First-principles data

formula & symmetry & method & specific surface energy [J/m²] \\
\hline
(010)-oriented copper zinc silicon sulfide surface & Pmn2₁ & r2SCAN+rVV10 & 0.4 \\